Calculations on Er$_5$Rh$_4$Ge$_{10}$ (space group P4/mbm) with DFT-r2SCAN yield an avg. Bader charge (Er) of 1.63 e, an avg. Bader charge (Rh) of -1.01 e and an avg. Bader charge (Ge) of -0.41 e. Calculations on NaMg$_3$(HPO$_4$)$_2$(PO$_4$) (space group C2/c) with DFT-r2SCAN yield an avg. Bader charge (Na) of 0.90 e, an avg. Bader charge (Mg) of 1.78 e, an avg. Bader charge (H) of 0.67 e, an avg. Bader charge (P) of 3.89 e and an avg. Bader charge (O) of -1.60 e. With DFT-r2SCAN, we obtain for Ca$_4$Pu$_3$ZrN$_8$ (space group R$\bar{3}$m) an avg. Bader charge (Ca) of 1.45 e, an avg. Bader charge (Pu) of 1.98 e, an avg. Bader charge (Zr) of 2.28 e and an avg. Bader charge (N) of -1.75 e. Calculations on CuZnSn$_2$As$_4$ (space group I$\bar{4}$) with r2SCAN+rVV10 yield an avg. Bader charge (Cu) of 0.23 e, an avg. Bader charge (Zn) of 0.53 e, an avg. Bader charge (Sn) of 0.77 e and an avg. Bader charge (As) of -0.58 e. With DFT-r2SCAN, we obtain for CsC8 (space group P6222) an avg. Bader charge (Cs) of 0.74 e and an avg. Bader charge (C) of -0.09 e. With DFT-r2SCAN, we obtain for Y$_2$AuGe (space group Amm2) an avg. Bader charge (Y) of 1.73 e, an avg. Bader charge (Au) of -1.84 e and an avg. Bader charge (Ge) of -1.62 e. Calculations on BaGa$_{12}$Ge$_4$ (space group Im$\bar{3}$) with DFT-r2SCAN yield an avg. Bader charge (Ba) of 1.25 e, an avg. Bader charge (Ga) of 0.10 e and an avg. Bader charge (Ge) of -0.61 e. With DFT-r2SCAN, we obtain for Ti$_2$Pd$_8$P (space group Immm) an avg. Bader charge (Ti) of 1.59 e, an avg. Bader charge (Pd) of -0.41 e and an avg. Bader charge (P) of 0.10 e. With DFT-r2SCAN, we obtain for Ca$_3$C$_3$Se (space group Cmmm) an avg. Bader charge (Ca) of 1.48 e, an avg. Bader charge (C) of -0.97 e and an avg. Bader charge (Se) of -1.53 e. With DFT-r2SCAN, we obtain for TiTa$_5$Nb$_2$ (space group I4/mmm) an avg. Bader charge (Ti) of 1.02 e, an avg. Bader charge (Ta) of -0.23 e and an avg. Bader charge (Nb) of 0.05 e. Calculations on Y$_5$Pd$_2$As (space group I4/mcm) with DFT-r2SCAN yield an avg. Bader charge (Y) of 1.39 e, an avg. Bader charge (Pd) of -2.25 e and an avg. Bader charge (As) of -2.18 e. With DFT-r2SCAN, we obtain for La$_2$NiGe$_3$ (space group Pmm2) an avg. Bader charge (La) of 1.49 e, an avg. Bader charge (Ni) of -0.59 e and an avg. Bader charge (Ge) of -0.80 e.